Simulation summary

According to r2SCAN+rVV10, Mg2P2Se6 (R-3) (at 600 K) has a cubic forces at classical thermal displacements percent of harmonic of 23, a four phonon percent of heat carrying phonons scattering of 14 and a tunnelling percent of conductivity of 6.
According to r2SCAN, YWN3 (C2/c, No. 15) (at a temperature of 600 K) has a cubic forces at classical thermal displacements percent of harmonic of 18, a four phonon percent of heat carrying phonons scattering of 9 and a tunnelling percent of conductivity of 14.
According to r2SCAN+U, Ba3MnNb2O9 (P-3m1) (at 600 K) has a cubic forces at classical thermal displacements percent of harmonic of 21, a four phonon percent of heat carrying phonons scattering of 17 and a tunnelling percent of conductivity of 36.
At the r2SCAN+rVV10 level, SrCaZnSb2 (Cmc2_1, No. 36) (at a temperature of 300 K) shows a cubic forces at classical thermal displacements percent of harmonic of 20, a four phonon percent of heat carrying phonons scattering of 12 and a tunnelling percent of conductivity of 8.
According to r2SCAN, spinel Sn3N4 (Fd-3m) (at 600 K) has a cubic forces at classical thermal displacements percent of harmonic of 19, a four phonon percent of heat carrying phonons scattering of 5 and a tunnelling percent of conductivity of 3.
According to r2SCAN, NaTmS2 (R-3m, No. 166) (at a temperature of 300 K) has a cubic forces at classical thermal displacements percent of harmonic of 20, a four phonon percent of heat carrying phonons scattering of 9 and a tunnelling percent of conductivity of 2.
According to r2SCAN+rVV10, AgZnInSe3 (Cm, No. 8) (at a temperature of 300 K) has a cubic forces at classical thermal displacements percent of harmonic of 23, a four phonon percent of heat carrying phonons scattering of 38 and a tunnelling percent of conductivity of 8.
According to r2SCAN, Ca4SiP4 (P4_2/nmc, No. 137) (at a temperature of 300 K) has a cubic forces at classical thermal displacements percent of harmonic of 18, a four phonon percent of heat carrying phonons scattering of 5 and a tunnelling percent of conductivity of 6.
According to r2SCAN, Eu3(BO3)2 (C2/c, No. 15) (at a temperature of 600 K) has a cubic forces at classical thermal displacements percent of harmonic of 21, a four phonon percent of heat carrying phonons scattering of 17 and a tunnelling percent of conductivity of 25.
At the r2SCAN+rVV10 level, Ba2TiSe4 (P2_1/m, No. 11) (at a temperature of 600 K) shows a cubic forces at classical thermal displacements percent of harmonic of 26, a four phonon percent of heat carrying phonons scattering of 21 and a tunnelling percent of conductivity of 33.
According to r2SCAN, LiRaYS3 (Cmcm) (at 600 K) has a cubic forces at classical thermal displacements percent of harmonic of 26, a four phonon percent of heat carrying phonons scattering of 17 and a tunnelling percent of conductivity of 12.
At the r2SCAN level, beta-TiCu3 (at a temperature of 300 K) shows a cubic forces at classical thermal displacements percent of harmonic of 17, a four phonon percent of heat carrying phonons scattering of 10 and a tunnelling percent of conductivity of 4.
At the r2SCAN level, arsenopyrite FeAsS (at a temperature of 300 K) shows a cubic forces at classical thermal displacements percent of harmonic of 11, a four phonon percent of heat carrying phonons scattering of 2 and a tunnelling percent of conductivity of 0.00.
According to r2SCAN, Ba3Al10GeO20 (C2/m) (at 600 K) has a cubic forces at classical thermal displacements percent of harmonic of 19, a four phonon percent of heat carrying phonons scattering of 11 and a tunnelling percent of conductivity of 30.
According to r2SCAN, YAgSeS (Cmm2, No. 35) (at a temperature of 300 K) has a cubic forces at classical thermal displacements percent of harmonic of 23, a four phonon percent of heat carrying phonons scattering of 16 and a tunnelling percent of conductivity of 12.
At the r2SCAN+rVV10 level, TlErTe2 (R-3m) (at 300 K) shows a cubic forces at classical thermal displacements percent of harmonic of 22, a four phonon percent of heat carrying phonons scattering of 18 and a tunnelling percent of conductivity of 6.
According to r2SCAN, BaAl2SiS6 (P1) (at 600 K) has a cubic forces at classical thermal displacements percent of harmonic of 23, a four phonon percent of heat carrying phonons scattering of 20 and a tunnelling percent of conductivity of 31.
At the r2SCAN+rVV10 level, Y2Cl3 (C2/m, No. 12) (at a temperature of 600 K) shows a cubic forces at classical thermal displacements percent of harmonic of 28, a four phonon percent of heat carrying phonons scattering of 12 and a tunnelling percent of conductivity of 9.
According to r2SCAN, MgBe2P2 (P-3m1, No. 164) (at a temperature of 600 K) has a cubic forces at classical thermal displacements percent of harmonic of 28, a four phonon percent of heat carrying phonons scattering of 20 and a tunnelling percent of conductivity of 5.
According to r2SCAN, PbB4O7 (Pmn21) (at 300 K) has a cubic forces at classical thermal displacements percent of harmonic of 10, a four phonon percent of heat carrying phonons scattering of 10 and a tunnelling percent of conductivity of 5.
According to r2SCAN, Bi2(SeO3)3 (P2_1/c, No. 14) (at a temperature of 300 K) has a cubic forces at classical thermal displacements percent of harmonic of 15, a four phonon percent of heat carrying phonons scattering of 15 and a tunnelling percent of conductivity of 37.
According to r2SCAN, Ba2Cu2P2Te2O13 (C2/c, No. 15) (at a temperature of 300 K) has a cubic forces at classical thermal displacements percent of harmonic of 15, a four phonon percent of heat carrying phonons scattering of 19 and a tunnelling percent of conductivity of 38.
At the r2SCAN level, Sc2O2S (P-3m1, No. 164) (at a temperature of 600 K) shows a cubic forces at classical thermal displacements percent of harmonic of 20, a four phonon percent of heat carrying phonons scattering of 10 and a tunnelling percent of conductivity of 5.
According to r2SCAN, V2B3 (Cmcm, No. 63) (at a temperature of 300 K) has a cubic forces at classical thermal displacements percent of harmonic of 12, a four phonon percent of heat carrying phonons scattering of 1 and a tunnelling percent of conductivity of 1.
At the r2SCAN+rVV10 level, Ca3Mg2Cu2Sb4 (P-3m1, No. 164) (at a temperature of 300 K) shows a cubic forces at classical thermal displacements percent of harmonic of 21, a four phonon percent of heat carrying phonons scattering of 9 and a tunnelling percent of conductivity of 4.
At the r2SCAN level, CdSnGeAsP (P1, No. 1) (at a temperature of 300 K) shows a cubic forces at classical thermal displacements percent of harmonic of 18, a four phonon percent of heat carrying phonons scattering of 15 and a tunnelling percent of conductivity of 2.
At the r2SCAN level, Sr2Cu(PO4)2 (C2/m) (at 600 K) shows a cubic forces at classical thermal displacements percent of harmonic of 20, a four phonon percent of heat carrying phonons scattering of 26 and a tunnelling percent of conductivity of 26.
According to r2SCAN, EuCrTeO6 (P-31c, No. 163) (at a temperature of 300 K) has a cubic forces at classical thermal displacements percent of harmonic of 14, a four phonon percent of heat carrying phonons scattering of 3 and a tunnelling percent of conductivity of 3.
According to r2SCAN+rVV10, Y5AgSe8 (F-43m) (at 300 K) has a cubic forces at classical thermal displacements percent of harmonic of 21, a four phonon percent of heat carrying phonons scattering of 11 and a tunnelling percent of conductivity of 11.
At the r2SCAN+rVV10 level, InPSe3S (P1, No. 1) (at a temperature of 300 K) shows a cubic forces at classical thermal displacements percent of harmonic of 17, a four phonon percent of heat carrying phonons scattering of 14 and a tunnelling percent of conductivity of 1.
At the r2SCAN+rVV10 level, ordered AgIn0.5Ga0.5Te2 (I-42m, No. 121) (at a temperature of 300 K) shows a cubic forces at classical thermal displacements percent of harmonic of 23, a four phonon percent of heat carrying phonons scattering of 30 and a tunnelling percent of conductivity of 7.
At the r2SCAN level, CoSbS (Pbca, No. 61) (at a temperature of 300 K) shows a cubic forces at classical thermal displacements percent of harmonic of 13, a four phonon percent of heat carrying phonons scattering of 2 and a tunnelling percent of conductivity of 1.